Task: estimate the PET-OMAD-S (machine-learned potential) result for tetragonal Pd6InSb (space group P4/mmm, no. 123).
Answer: enthalpy of formation -0.47 eV per atom

Q: What does DFT-HSE06 give for trigonal RbKHgSb (space group P-3m1, no. 164) (remark: doubtful: it includes the strain energy of another functional's geometry)?
A: The enthalpy of formation is -0.30 eV per atom.

Q: What does TM give for rhombohedral Ac2SeH4 (space group R-3m, no. 166)?
A: The enthalpy of formation is -1.08 eV per atom.

Task: estimate the SCAN result for orthorhombic CdAlBr5 (space group Immm, no. 71) (remark: doubtful: it includes the strain energy of another functional's geometry).
Answer: enthalpy of formation -1.04 eV per atom

Task: estimate the vdW-DF-cx result for monoclinic C4H9Cl2F3O3PSeSb (space group P21/c, no. 14) (remark: doubtful: it includes the strain energy of another functional's geometry).
Answer: enthalpy of formation -0.59 eV per atom

Task: estimate the DFT-HSE06 result for orthorhombic Cu2Au3Sb (space group Cmmm, no. 65).
Answer: enthalpy of formation 0.01 eV per atom

Q: What does DFT-PBEsol give for trigonal ordered GaP0.375Sb0.625 (space group P3m1, no. 156)?
A: The enthalpy of formation is -0.14 eV per atom.

Task: estimate the MACE-MPA-0 (machine-learned potential) result for monoclinic FeCo3Si2 (space group C2/m, no. 12) (remark: doubtful).
Answer: enthalpy of formation -0.41 eV per atom

Q: What does r2SCAN+D3(BJ) give for rhombohedral CdIrF6 (space group R-3, no. 148)?
A: The enthalpy of formation is -1.96 eV per atom.

Task: estimate the DFT-HSE06 result for MgIn2O4 (space group Cmce).
Answer: enthalpy of formation -1.84 eV per atom

Q: What does DFT (LDA) give for tetragonal Pt4Ni3Sn (space group I4/mmm, no. 139) (FM ordering) (remark: doubtful: it includes the strain energy of another functional's geometry)?
A: The enthalpy of formation is -0.20 eV per atom.

Task: estimate the DFT-HSE06 result for BeCd3S2Se2 (space group R3m).
Answer: enthalpy of formation -0.74 eV per atom